amorphous InGaZnO4 of low density (4.75 g/cm³), O atom (bonded to 1 In and 2 Zn; 2.59 Å from the defect) at interstitial H (charge +1; as a hydroxyl; nearest metals Zn at 2.4 Å, In at 2.5 Å, Zn at 2.6 Å, Ga at 3.3 Å and Ga at 3.7 Å); r2SCAN meta-GGA (remark: such values missed their lab check; a learned potential made the glass); quadrupole coupling C_Q of ¹⁷O: 4.74 MHz; field-gradient asymmetry η: 0.43
the reaction CH3OH* → CH2OH* + H* on Ru(10-11); harmonic transition-state theory on r2SCAN+rVV10//rev-vdW-DF2 (remark: the same calculation in rev-vdW-DF2 missed its lab check on barriers); log10 of the forward rate constant in s⁻¹ (200 °C): 7.9; log10 of the forward rate constant in s⁻¹ (300 °C): 8.6; log10 of the forward rate constant in s⁻¹ (400 °C): 9.0; log10 of the backward rate constant in s⁻¹ (300 °C, per site at unit coverages): 3.3; log10 of the reaction probability per collision from the gas (300 °C): -0.1
dimerized (100) surface of Si0.5Ge0.5 with (2×1) periodicity and one hydrogen atom adsorbed on each dimer atom, Cl atom (bonded to Si of the surface) of reacted GeCl4 (split into Cl3Ge (on Ge) and Cl (on Si)), 0.82 nm⁻² coverage; r2SCAN+rVV10 (remark: one random arrangement of the alloy; other products may be lower); bond length Cl-Si (to the surface): 2.07 Å; height above the adsorbate-free surface's top heavy atom: 1.7 Å
amorphous Ga-Zn oxide (Ga:Zn = 1:1), O atom (bonded to 3 Ga; 3.63 Å from the defect) at interstitial H (charge -1; as H on metal; nearest metals Zn at 1.7 Å, Zn at 1.8 Å, Ga at 2.5 Å, Zn at 3.1 Å and Ga at 3.3 Å); r2SCAN meta-GGA (remark: not checked against measurements; a learned potential made the glass; usually not the lowest form at this charge; without the cell's charged background, about 0.2 eV higher per unit of positive charge; with the core hole its sign may differ); initial-state O 1s binding-energy shift (relative to its element's mean in the defect-free film): -0.43 eV; initial-state O 1s binding-energy shift (relative to the same atom without the defect): 0.01 eV
freestanding HfO2 membrane with (110) faces and 6 cation layers, derived from the tetragonal P42/nmc polymorph, reference cell for hkl: 3.6 × 3.6 × 5.2 Å, adsorbate loading per face: 2 NH3 per 26 Å²; r2SCAN+rVV10 (remark: not checked against measurements; the film left that phase as it relaxed, and what it became depends on the search; the phase may yet survive in DFT); effective coordination number in cation layer 1 (counted from the surface, mean of both faces): 6.1; effective coordination number in cation layer 2 (counted from the surface, mean of both faces): 6.7; effective coordination number in cation layer 3 (counted from the surface, mean of both faces): 6.7
oxygen interstitial (O_i) in amorphous In-Ga oxide with In:Ga = 3:1, at a site where it rests at charge 0 as a peroxide ion, with O bonded to In at 2.13 Å, In at 2.32 Å, In at 2.38 Å, and O bonded to In at 2.14 Å, In at 2.15 Å, Fermi level at the conduction band minimum, against ½O2; HSE06 hybrid DFT (remark: a learned potential made the glass; not checked against measurements, and a related check on crystals missed; a single hole may be bound too weakly; one site in one model; includes a lasting rearrangement of the glass); formation energy (charge -1): 0.58 eV
alpha-quartz SiO2 in P3221, N on O's site next to interstitial Cu, charge -1, spin 1/2, about C1 symmetry, nucleus: Cu with 1 N at 1.90 Å, 1 Si at 2.31 Å and 1 O at 2.36 Å, part of the defect and with the most spin; r2SCAN on HSE06 geometries (remark: not checked against measurements; this charge is never the stable one); quadrupole coupling eQVzz/h of ⁶³Cu: 62.5 MHz
the gas-phase dissociation MgF(NH2)⁻ → Mg(NH2) + F⁻; ωB97M-V//ωB97X-D3(BJ) (remark: not checked against measurements); dissociation energy at 0 K: 3.09 eV
reaction Rh(C2H4)2(Cp)* → Rh(cyclo[CCHCHCHCH])(C2H4)2* + H* on Rh(111) precovered with 12.7 H per nm², lateral cell area: 1.57 nm²; RPBE//rev-vdW-DF2; energy of the transition state less that on the clean surface, both relative to the gas: 0.12 eV
amorphous mixed oxide of indium, gallium and zinc in the atomic proportions 4:2:3, In atom (bonded to 5 O; 3.51 Å from the defect) at an O vacancy holding one H (charge +1; as H on metal; the missing O was bonded to 1 In, 1 Ga and 1 Zn; nearest metals Ga at 1.8 Å, In at 2.1 Å, Zn at 2.4 Å, In at 3.2 Å and Zn at 3.3 Å); r2SCAN meta-GGA (remark: such values missed their lab check, which had only other elements; a learned potential made the glass; the sign means little, as η is near 1); quadrupole coupling C_Q of ¹¹⁵In: 158 MHz; field-gradient asymmetry η: 0.93
acetic acid adsorbed on β-Si3N4(0001) with 6.0 NH2 and 6.0 NH per nm², molecular adsorbate, areal density 0.67 nm⁻²; CCSD(T)-corrected RPA+rSE//r2SCAN+rVV10 (remark: not checked against measurements); adsorption energy (negative if bound): -0.63 eV
CuAu-ordered Ga0.5Al0.5As, Au_i, alloy with an ordered atomic arrangement; r2SCAN meta-GGA; distance from the Au atom to its nearest neighbour, Ga (charge +1): 2.53 Å; distance from the Au atom to its nearest neighbour, As (charge -1): 2.41 Å
Ta_6 supported on single-layer h-BN, lowest-energy isomer identified, without surface reaction; r2SCAN+rVV10 (remark: this method missed its lab check); binding energy per atom against isolated adatoms (positive if bound): 4.28 eV; energy to detach one atom as an isolated adatom: 5.32 eV; energy per atom relative to the bulk metal: 3.22 eV; binding energy per atom against free atoms (positive if bound): 5.08 eV; energy to split into adsorbed clusters of 4 and 2 atoms: 6.58 eV; energy to split into adsorbed clusters of 3 and 3 atoms: 4.81 eV
the reaction CH2* → CH* + H* on Mo(110); harmonic transition-state theory on r2SCAN+rVV10//rev-vdW-DF2 (remark: the same calculation in rev-vdW-DF2 missed its lab check on barriers); log10 of the forward rate constant in s⁻¹ (200 °C): 11.4; log10 of the forward rate constant in s⁻¹ (300 °C): 11.5; log10 of the forward rate constant in s⁻¹ (400 °C): 11.7; log10 of the backward rate constant in s⁻¹ (300 °C, per site at unit coverages): 4.3
amorphous mixed oxide of indium, gallium and zinc in the atomic proportions 5:1:6, Zn atom (bonded to 4 O; 3.16 Å from the defect) at interstitial H (charge -1; as H on metal; nearest metals Zn at 1.7 Å, Zn at 1.8 Å, Zn at 2.7 Å, Zn at 3.1 Å and Zn at 3.2 Å); r2SCAN meta-GGA (remark: not checked against measurements; a learned potential made the glass; usually not the lowest form at this charge; without the cell's charged background, about 0.2 eV higher per unit of positive charge; with the core hole its sign may differ); initial-state Zn 1s binding-energy shift (relative to its element's mean in the defect-free film): 0.00 eV; initial-state Zn 1s binding-energy shift (relative to the same atom without the defect): 0.03 eV
zincblende AlN with 8.33% La cation substitution, fully relaxed, single Al44La4N48 SQS; DFT (PBEsol) (remark: not checked against measurements); energy relative to the wurtzite phase: 50.7 meV per formula unit
aqueous conversion of [Ga(CH3N5)(OH)2(H2O)3]⁺ (octahedral, singlet, ligand bound by 1 ring N, protonated at ring N) to [Ga(CH2N5)(OH)(H2O)4]⁺ (octahedral, singlet, ligand bound by 1 ring N), balanced by liquid water; ligand, in any protonation state: 5-aminotetrazolate; PBE0-D3(BJ)/SMD//B3LYP-D4 with no outer waters (remark: not checked against measurements); standard Gibbs energy change at 25 °C: 3.2 kJ/mol
reaction Hacac* → acac* + H* on Al-terminated θ-CuAl2(001), Hacac: acetylacetone (enol), acac: acetylacetonate; RPBE//rev-vdW-DF2 (remark: not checked against measurements; the surface itself rearranges); reaction energy (each species adsorbed separately): -0.72 eV
Si2N2O in Cmc21, C on N's site, charge 0, spin 1/2, about C1 symmetry, nucleus: N with 3 Si at 1.72 to 1.73 Å, 2.82 Å from the atom with the most spin; r2SCAN on HSE06 geometries; quadrupole coupling eQVzz/h of ¹⁴N: -2.05 MHz; net spin on the atom (in its Voronoi cell): 0.034 electrons
gas-phase reaction HfCl3(NEtMe) → HfCl3(NHMe) + C2H4; transition-state theory on r2SCAN-D4//PBE0-D3(BJ) (remark: not checked against measurements); log10 of the high-pressure rate constant in s⁻¹ (200 °C): -21.0; log10 of the high-pressure rate constant in s⁻¹ (300 °C): -15.0; log10 of the high-pressure rate constant in s⁻¹ (400 °C): -10.7
bare Cu(111), ordered monolayer of the phosphonic acid C11H23O3P (R-PO(OH)2 → RPO3H* + ½ H2, R = undec-10-enyl), 5.21 molecules per nm², 2 per cell; rev-vdW-DF2 (remark: this kind of calculation missed its lab check; such tilts were far too large); mean tilt of the tails from the surface normal: 28.5 degrees
the reaction PO* → O* + P* on Co/Si-terminated CoSi(100); RPBE//rev-vdW-DF2; activation barrier from the adsorbed reactant: 0.23 eV
substitutional F at a top-layer Ni site of the Ni-terminated δ-Ni2Si(100) surface, c > a > b cell setting, F does not stay on the site when relaxed; RPBE on rescaled rev-vdW-DF2 geometries (remark: the same calculation in rev-vdW-DF2 missed its lab check on pure metals); segregation energy (from the like site 4.4 Å deep, negative if this site is favored): -3.91 eV
Mo(HBr)(NH) adsorbed on Mo/N-terminated β-Mo2N(001); optB88-vdW//rev-vdW-DF2 (remark: the same calculation in rev-vdW-DF2 missed its lab check); formation energy (against Mo(s), HBr(g), NH3(g) and H2(g)): 0.21 eV